First-principles data

tetragonal (P42/nmc) ZrO2 with Y on 6.25% of the cation sites and compensating vacancies on 1.56% of the O sites, clamped to the polar phase's (111) plane at +3% biaxial strain, in its own lowest orientation, one quasi-random Zr30Y2O63 cell by DFT (LDA) (remark: not checked against measurements; the tetragonal cell is distorted, and is tetragonal only on average) -> shortest edge of the pseudocubic cell 5.100 Å, middle edge of the pseudocubic cell 5.106 Å, longest edge of the pseudocubic cell 5.201 Å
gaseous CH3CH2OSi(OCH2CH3)CH2CH2CH2NH2 by ωB97M-V//ωB97X-D3(BJ) (remark: not checked against measurements) -> adiabatic electron affinity 1.36 eV
polar Pca2₁ HfO2 containing Fe on 18.8% of cation sites together with compensating O-site vacancies on 4.69% of O sites, fully relaxed Hf26Fe6O61 supercell, one special quasi-random structure by DFT-r2SCAN (remark: not checked against measurements) -> lattice constant a 5.207 Å, lattice constant b 5.014 Å, lattice constant c 5.045 Å
process RhOI2(g) + e⁻ → RhI2⁺(g, rearranged) + O(g) + 2e⁻ by PBE0-D3(BJ)//ωB97X-D3(BJ) (remark: not checked against measurements) -> thermochemical threshold energy at 0 K 12.32 eV
single Rh adatom at an A-type step on Rh(111) with 50% Si in the edge row, at every other site by transition-state theory on PBEsol (remark: the same calculation in r2SCAN+rVV10 missed its lab check on barriers; the adatom is metastable, as it's lower once it enters or rearranges the surface; the added element's arrangement is assumed) -> rate per path of descending the step by a hop (25 °C) 11 s⁻¹, rate per path of descending the step by a hop (100 °C) 2200 s⁻¹, rate per path of descending the step by a hop (250 °C) 940000 s⁻¹, rate per path of descending the step by a hop (400 °C) 2.7e+07 s⁻¹
anatase-type TiO2 with Ti-site co-doping by 1 Lu and 1 Ta per 8 formula units, most favorable arrangement found, P2 symmetry, no external stress, a ≤ b in the ideal anatase frame by DFT-PBEsol (remark: not checked against measurements) -> lattice constant a 3.829 Å, lattice constant b 3.829 Å, lattice constant c 9.802 Å, volume per formula unit 35.93 Å³, largest deviation of a cell angle from 90° 0.1 degrees
first-order saddle point on the gas-phase protolysis pathway from BCl3 + NH3 to BCl2NH2 + HCl, singlet pathway by ωB97X-D3(BJ) -> H-Cl distance (forming bond) 1.61 Å, H-Cl Mayer bond order (forming bond) 0.50
H at an interstitial site in amorphous In-Ga-Zn oxide (In:Ga:Zn = 2:1:1 at. ratio), 171-atom model no. 6, EF = E_CBM, chemical potential from ½H2 by DFT-r2SCAN (remark: a learned potential made the glass; not checked against measurements) -> formation energy at the most stable site (charge +1) -1.25 eV, formation energy at the most stable site (charge -1, counting only the hydride at -1) 1.15 eV